Simulation summary

[a mean-field microkinetic model on RPBE//rev-vdW-DF2 (worse than guessing on published processes)] three-reactant thermal ALD of rhodium on the Rh(111) facet, with a RhCl3 dose, then an O2 dose, then a NH3 dose, doses: 10 Pa for 2 s then 100 Pa for 10 s then 100 Pa for 10 s, with 5 s purges (remark: this model missed its lab check; unlimited, CVD-like growth from an endless supply of gas; the outcome rests on a by-product's vapour pressure, which is very unsure): net Rh growth per cycle at 400 °C = 300 atoms/nm²
[a mean-field microkinetic model on RPBE//rev-vdW-DF2 (worse than guessing on published processes)] RhSi growth on the Si-terminated (011) surface of MnP-type RhSi (lattice parameters b < a < c) by thermal ALD with RhF6 first and SiH3N(CH3)2 second, doses: 10 Pa for 2 s then 100 Pa for 10 s, with 5 s purges (remark: this model missed its lab check; some by-products' volatility is assumed; saturation is unsure, as dense layers rebuild the surface; self-limited growth; the amount may depend on the film's assumed reach): net Rh growth per cycle at 100 °C = 5.1 atoms/nm², net Si growth per cycle at 100 °C = 6.7 atoms/nm², net Rh growth per cycle at 200 °C = 9.9 atoms/nm², net Si growth per cycle at 200 °C = 13 atoms/nm², net Rh growth per cycle at 300 °C = 8.8 atoms/nm², net Si growth per cycle at 300 °C = 12 atoms/nm²